Compound, Space group, Case, Theory, CBM effective mass [m0]
RbPbRhF₆, F-43m, 6 GPa, WC, 0.76